First-principles data

1. SiO2(101) (α-cristobalite, single SiOH: 4.9 nm⁻²), Sb atom (in I2Sb; bonded to 2 I, and to O of the surface) of the adsorbed product of the step O-H* + SbI3 → O-SbI2* + HI, surface coverage 0.61 nm⁻²: HSE06 ΔSCF on r2SCAN+rVV10 geometries (remark: its lab check passed, but had no case like this; its calibration, in a metal, may not carry over; the product may have lower forms; less sure, as electrons probably drifted into a level that the hole pulls down) Sb 3d5/2 core-level binding energy (CLBE, from the surface's pre-adsorption vacuum level, aligned to one measured peak) 536.38 eV